Simulation summary

VSn2Al3Ca3O14 [#150] | DFT (r2SCAN) | onset of strong absorption (10 per μm) 2.579 eV | reflectance at 589 nm 16.18 % | refractive index at 589 nm 2.336 | refractive index at 193 nm 1.697 | extinction coefficient at 193 nm 0.641
Cd2As2O7 [#2] | rSCAN | onset of strong absorption (10 per μm) 4.405 eV | reflectance at 589 nm 9.636 % | refractive index at 589 nm 1.900 | extinction coefficient at 589 nm 0.000 | refractive index at 193 nm 1.918 | extinction coefficient at 193 nm 0.613
LiNaRb4B2P4 [#8], at the lattice parameters of K4NaLiB2P4 | hybrid DFT (HSE06) | onset of strong absorption (10 per μm) 2.939 eV | reflectance at 589 nm 18.11 % | refractive index at 589 nm 2.482 | extinction coefficient at 589 nm 0.000 | refractive index at 193 nm 1.687 | extinction coefficient at 193 nm 1.116
In2Ge2O5 [P-3m1] | GW (G0W0 from r2SCAN) | onset of strong absorption (10 per μm) 2.017 eV | reflectance at 589 nm 29.26 % | refractive index at 589 nm 3.196 | extinction coefficient at 589 nm 0.683 | refractive index at 193 nm 1.495 | extinction coefficient at 193 nm 1.972
SnSr2O4 [#138] | hybrid DFT (HSE06) | onset of strong absorption (10 per μm) 5.666 eV | reflectance at 589 nm 8.677 % | refractive index at 589 nm 1.835 | extinction coefficient at 589 nm 0.000 | refractive index at 193 nm 2.177 | extinction coefficient at 193 nm 0.231
SnInO3 [#162], biaxial ε∥ = -0.8%, (0001) plane | HSE12 | onset of strong absorption (10 per μm) 3.998 eV | reflectance at 589 nm 10.62 % | refractive index at 589 nm 1.967 | extinction coefficient at 589 nm 0.000 | refractive index at 193 nm 1.939 | extinction coefficient at 193 nm 1.012
InAl4As4Sb [I-4m2], at 8 GPa | hybrid DFT (HSE06) | onset of strong absorption (10 per μm) 3.282 eV | reflectance at 589 nm 27.65 % | refractive index at 589 nm 3.217 | extinction coefficient at 589 nm 0.032 | refractive index at 193 nm 1.719
SnSc2CdO6 [#146] | r2SCANh | onset of strong absorption (10 per μm) 5.155 eV | reflectance at 589 nm 11.45 % | refractive index at 589 nm 2.023 | extinction coefficient at 589 nm 0.000 | refractive index at 193 nm 2.660 | extinction coefficient at 193 nm 0.622
LiHSe [Cc] | B3PW91 | onset of strong absorption (10 per μm) 5.438 eV | reflectance at 589 nm 10.31 % | refractive index at 589 nm 1.946 | extinction coefficient at 589 nm 0.000 | refractive index at 193 nm 2.765 | extinction coefficient at 193 nm 0.449
TaGaCa4O8 [#65] | DFT (PBEsol) | onset of strong absorption (10 per μm) 4.131 eV | reflectance at 589 nm 14.04 % | refractive index at 589 nm 2.199 | extinction coefficient at 589 nm 0.000 | refractive index at 193 nm 2.300 | extinction coefficient at 193 nm 1.093
Bi2Ag3Na3 [#166] | DFT (PBEsol) | onset of strong absorption (10 per μm) 0.930 eV
In2Si2O7 [#12], under 10 GPa pressure | LC-ωPBE | onset of strong absorption (10 per μm) 11.73 eV | reflectance at 589 nm 4.269 % | refractive index at 589 nm 1.521 | extinction coefficient at 589 nm 0.000 | refractive index at 193 nm 1.574 | extinction coefficient at 193 nm 0.000
Mg2HgZnTe4 [P3m1] | DFT (r2SCAN) | onset of strong absorption (10 per μm) 2.512 eV | reflectance at 589 nm 24.68 % | refractive index at 589 nm 2.945 | extinction coefficient at 589 nm 0.278 | refractive index at 193 nm 1.639 | extinction coefficient at 193 nm 2.274
Cd5S4Se [#87], +1% strain applied along the [001] axis | mBJ | onset of strong absorption (10 per μm) 3.378 eV | reflectance at 589 nm 21.56 % | refractive index at 589 nm 2.734 | extinction coefficient at 589 nm 0.002 | refractive index at 193 nm 1.767 | extinction coefficient at 193 nm 1.749
PSeCl [#11] | HSEsol | onset of strong absorption (10 per μm) 2.220 eV | reflectance at 589 nm 35.46 % | refractive index at 589 nm 3.904 | extinction coefficient at 589 nm 0.383 | refractive index at 193 nm 1.083 | extinction coefficient at 193 nm 2.205
CdSO4 [#15] | DFT (PBEsol) | onset of strong absorption (10 per μm) 5.040 eV | reflectance at 589 nm 7.947 % | refractive index at 589 nm 1.785 | extinction coefficient at 589 nm 0.000 | refractive index at 193 nm 1.978 | extinction coefficient at 193 nm 0.387
MgSe [#217] | DFT (r2SCAN) | onset of strong absorption (10 per μm) 4.567 eV | reflectance at 589 nm 11.22 % | refractive index at 589 nm 2.008 | extinction coefficient at 589 nm 0.000 | refractive index at 193 nm 2.383 | extinction coefficient at 193 nm 1.285 [expt.: MgSe (rock salt, Fm-3m): refractive index 2.44 (at 589 nm)]
CaReF6 [R-3], -2.4% uniaxial strain along [0001], other dimensions held | hybrid DFT (HSE06) | onset of strong absorption (10 per μm) 8.173 eV | reflectance at 589 nm 3.219 % | refractive index at 589 nm 1.437 | extinction coefficient at 589 nm 0.000 | refractive index at 193 nm 1.556 | extinction coefficient at 193 nm 0.022
SbAlO3 [#8], at the lattice parameters of SbGaO3 | DFT (r2SCAN) | onset of strong absorption (10 per μm) 4.135 eV | reflectance at 589 nm 13.40 % | refractive index at 589 nm 2.155 | extinction coefficient at 589 nm 0.000 | refractive index at 193 nm 2.152 | extinction coefficient at 193 nm 1.233
AlGeP [#156] | hybrid DFT (HSE06) | onset of strong absorption (10 per μm) 2.906 eV | reflectance at 589 nm 29.62 % | refractive index at 589 nm 3.372 | extinction coefficient at 589 nm 0.226 | refractive index at 193 nm 1.776 | extinction coefficient at 193 nm 3.072
MgHgGe2P4 [I-4] | hybrid DFT (HSE06) | onset of strong absorption (10 per μm) 2.683 eV | reflectance at 589 nm 31.51 % | refractive index at 589 nm 3.555 | extinction coefficient at 589 nm 0.120 | refractive index at 193 nm 2.009 | extinction coefficient at 193 nm 2.554
Al5P2As3 [#119], under 1 GPa pressure | DFT (PBEsol) | onset of strong absorption (10 per μm) 3.008 eV | reflectance at 589 nm 30.83 % | refractive index at 589 nm 3.497 | extinction coefficient at 589 nm 0.002 | refractive index at 193 nm 1.173 | extinction coefficient at 193 nm 2.582
YAgS2O8 [#12] | hybrid DFT (HSE06) | onset of strong absorption (10 per μm) 7.755 eV | reflectance at 589 nm 5.326 % | refractive index at 589 nm 1.600 | extinction coefficient at 589 nm 0.000 | refractive index at 193 nm 1.785 | extinction coefficient at 193 nm 0.016
TaLi7O6 [#146], shear strain of +1.5% between the [0001] and [11-20] directions | DFT (r2SCAN) | onset of strong absorption (10 per μm) 5.268 eV | reflectance at 589 nm 9.474 % | refractive index at 589 nm 1.889 | extinction coefficient at 589 nm 0.000 | refractive index at 193 nm 1.814 | extinction coefficient at 193 nm 1.177